Calculated properties

Crystal	Space group	Case	Functional	Result
orthorhombic BaZn2O3	Immm	-	a learned potential, on slabs that it relaxed and DFT didn't	average surface energy of the equilibrium crystal shape from slabs relaxed with a machine-learned potential rather than DFT 1.08 J/m2; area fraction of the dominant facet family in the Wulff shape (MLIP-relaxed slabs, no DFT relaxation) 17 %; Wulff shape flatness (MLIP-relaxed slabs, no DFT relaxation) 1.19; Wulff shape elongation (MLIP-relaxed slabs, no DFT relaxation) 1.02; sphericity of the equilibrium crystal shape from slabs relaxed with a machine-learning potential rather than DFT 0.97
orthorhombic ScCrGe2	Pbam	-	a learned potential, on slabs that it relaxed and DFT didn't	average surface energy of the equilibrium crystal shape from slabs relaxed with a machine-learned potential rather than DFT 1.71 J/m2; area fraction of the dominant facet family in the Wulff shape (MLIP-relaxed slabs, no DFT relaxation) 24 %; Wulff shape flatness (MLIP-relaxed slabs, no DFT relaxation) 1.03; Wulff shape elongation (MLIP-relaxed slabs, no DFT relaxation) 1.08; sphericity of the equilibrium crystal shape from slabs relaxed with a machine-learning potential rather than DFT 0.96
monoclinic Ag3Au2	C2/m	-	a learned potential, on slabs that it relaxed and DFT didn't	average surface energy of the equilibrium crystal shape from slabs relaxed with a machine-learned potential rather than DFT 1.378 J/m2; area fraction of the dominant facet family in the Wulff shape (MLIP-relaxed slabs, no DFT relaxation) 27 %; Wulff shape flatness (MLIP-relaxed slabs, no DFT relaxation) 1; Wulff shape elongation (MLIP-relaxed slabs, no DFT relaxation) 1; sphericity of the equilibrium crystal shape from slabs relaxed with a machine-learning potential rather than DFT 0.95
monoclinic KNa2ErI6	C2	-	a learned potential, on slabs that it relaxed and DFT didn't	average surface energy of the equilibrium crystal shape from slabs relaxed with a machine-learned potential rather than DFT 0.20 J/m2; area fraction of the dominant facet family in the Wulff shape (MLIP-relaxed slabs, no DFT relaxation) 24 %; Wulff shape flatness (MLIP-relaxed slabs, no DFT relaxation) 1.22; Wulff shape elongation (MLIP-relaxed slabs, no DFT relaxation) 1.123; sphericity of the equilibrium crystal shape from slabs relaxed with a machine-learning potential rather than DFT 0.93
tetragonal Ba4Nb3O10	I4/mmm	-	a learned potential, on slabs that it relaxed and DFT didn't	average surface energy of the equilibrium crystal shape from slabs relaxed with a machine-learned potential rather than DFT 1.03 J/m2; area fraction of the dominant facet family in the Wulff shape (MLIP-relaxed slabs, no DFT relaxation) 50 %; Wulff shape flatness (MLIP-relaxed slabs, no DFT relaxation) 1.92; Wulff shape elongation (MLIP-relaxed slabs, no DFT relaxation) 1; sphericity of the equilibrium crystal shape from slabs relaxed with a machine-learning potential rather than DFT 0.83
hexagonal MgNi3B2	P6422	-	a learned potential, on slabs that it relaxed and DFT didn't	average surface energy of the equilibrium crystal shape from slabs relaxed with a machine-learned potential rather than DFT 2.441 J/m2; area fraction of the dominant facet family in the Wulff shape (MLIP-relaxed slabs, no DFT relaxation) 32 %; Wulff shape flatness (MLIP-relaxed slabs, no DFT relaxation) 1; Wulff shape elongation (MLIP-relaxed slabs, no DFT relaxation) 1.12; sphericity of the equilibrium crystal shape from slabs relaxed with a machine-learning potential rather than DFT 0.97
tetragonal NiAs2O4	P42/mbc	-	a learned potential, on slabs that it relaxed and DFT didn't	average surface energy of the equilibrium crystal shape from slabs relaxed with a machine-learned potential rather than DFT 0.57 J/m2; area fraction of the dominant facet family in the Wulff shape (MLIP-relaxed slabs, no DFT relaxation) 49 %; Wulff shape flatness (MLIP-relaxed slabs, no DFT relaxation) 1; Wulff shape elongation (MLIP-relaxed slabs, no DFT relaxation) 1.691; sphericity of the equilibrium crystal shape from slabs relaxed with a machine-learning potential rather than DFT 0.87
Pd5S2	C2/c	-	a learned potential, on slabs that it relaxed and DFT didn't	average surface energy of the equilibrium crystal shape from slabs relaxed with a machine-learned potential rather than DFT 1.16 J/m2; area fraction of the dominant facet family in the Wulff shape (MLIP-relaxed slabs, no DFT relaxation) 14 %; Wulff shape flatness (MLIP-relaxed slabs, no DFT relaxation) 1.007; Wulff shape elongation (MLIP-relaxed slabs, no DFT relaxation) 1.19; sphericity of the equilibrium crystal shape from slabs relaxed with a machine-learning potential rather than DFT 0.96
tetragonal La5YS8	I-4	-	a learned potential, on slabs that it relaxed and DFT didn't	average surface energy of the equilibrium crystal shape from slabs relaxed with a machine-learned potential rather than DFT 0.91 J/m2; area fraction of the dominant facet family in the Wulff shape (MLIP-relaxed slabs, no DFT relaxation) 17 %; Wulff shape flatness (MLIP-relaxed slabs, no DFT relaxation) 1.047; Wulff shape elongation (MLIP-relaxed slabs, no DFT relaxation) 1; sphericity of the equilibrium crystal shape from slabs relaxed with a machine-learning potential rather than DFT 0.98
tetragonal Cs2In7Sb	P4mm	-	a learned potential, on slabs that it relaxed and DFT didn't	average surface energy of the equilibrium crystal shape from slabs relaxed with a machine-learned potential rather than DFT 0.53 J/m2; area fraction of the dominant facet family in the Wulff shape (MLIP-relaxed slabs, no DFT relaxation) 18 %; Wulff shape flatness (MLIP-relaxed slabs, no DFT relaxation) 1.13; Wulff shape elongation (MLIP-relaxed slabs, no DFT relaxation) 1; sphericity of the equilibrium crystal shape from slabs relaxed with a machine-learning potential rather than DFT 0.97
hexagonal aluminum monotelluride	P63/mmc	face: (2 1 3)	a learned potential, on slabs that it relaxed and DFT didn't	average surface energy of the equilibrium crystal shape from slabs relaxed with a machine-learned potential rather than DFT 0.26 J/m2; area fraction of the dominant facet family in the Wulff shape (MLIP-relaxed slabs, no DFT relaxation) 70 %; Wulff shape flatness (MLIP-relaxed slabs, no DFT relaxation) 5.02; Wulff shape elongation (MLIP-relaxed slabs, no DFT relaxation) 1; sphericity of the equilibrium crystal shape from slabs relaxed with a machine-learning potential rather than DFT 0.63; relative area of the {213} form in the equilibrium morphology (slabs optimised with a machine-learning force field, not by DFT) 12 %
monoclinic KCr3S5	C2/m	-	a learned potential, on slabs that it relaxed and DFT didn't	average surface energy of the equilibrium crystal shape from slabs relaxed with a machine-learned potential rather than DFT 0.78 J/m2; area fraction of the dominant facet family in the Wulff shape (MLIP-relaxed slabs, no DFT relaxation) 29 %; Wulff shape flatness (MLIP-relaxed slabs, no DFT relaxation) 1.27; Wulff shape elongation (MLIP-relaxed slabs, no DFT relaxation) 1.04; sphericity of the equilibrium crystal shape from slabs relaxed with a machine-learning potential rather than DFT 0.91
monoclinic Sn2WO5	P21/c	-	a learned potential, on slabs that it relaxed and DFT didn't	average surface energy of the equilibrium crystal shape from slabs relaxed with a machine-learned potential rather than DFT 0.27 J/m2; area fraction of the dominant facet family in the Wulff shape (MLIP-relaxed slabs, no DFT relaxation) 43 %; Wulff shape flatness (MLIP-relaxed slabs, no DFT relaxation) 1.35; Wulff shape elongation (MLIP-relaxed slabs, no DFT relaxation) 2.42; sphericity of the equilibrium crystal shape from slabs relaxed with a machine-learning potential rather than DFT 0.78
RbC4O3N2H4Cl	P21/c	-	a learned potential, on slabs that it relaxed and DFT didn't	average surface energy of the equilibrium crystal shape from slabs relaxed with a machine-learned potential rather than DFT 0.22 J/m2; area fraction of the dominant facet family in the Wulff shape (MLIP-relaxed slabs, no DFT relaxation) 25 %; Wulff shape flatness (MLIP-relaxed slabs, no DFT relaxation) 1.62; Wulff shape elongation (MLIP-relaxed slabs, no DFT relaxation) 1.14; sphericity of the equilibrium crystal shape from slabs relaxed with a machine-learning potential rather than DFT 0.88
triclinic Bi6RuO12	P-1	-	a learned potential, on slabs that it relaxed and DFT didn't	average surface energy of the equilibrium crystal shape from slabs relaxed with a machine-learned potential rather than DFT 0.531 J/m2; area fraction of the dominant facet family in the Wulff shape (MLIP-relaxed slabs, no DFT relaxation) 20 %; Wulff shape flatness (MLIP-relaxed slabs, no DFT relaxation) 1.1; Wulff shape elongation (MLIP-relaxed slabs, no DFT relaxation) 1.16; sphericity of the equilibrium crystal shape from slabs relaxed with a machine-learning potential rather than DFT 0.91
monoclinic chromium(II,III) fluoride	C2/c	-	a learned potential, on slabs that it relaxed and DFT didn't	average surface energy of the equilibrium crystal shape from slabs relaxed with a machine-learned potential rather than DFT 0.81 J/m2; area fraction of the dominant facet family in the Wulff shape (MLIP-relaxed slabs, no DFT relaxation) 29 %; Wulff shape flatness (MLIP-relaxed slabs, no DFT relaxation) 1.2; Wulff shape elongation (MLIP-relaxed slabs, no DFT relaxation) 1.12; sphericity of the equilibrium crystal shape from slabs relaxed with a machine-learning potential rather than DFT 0.92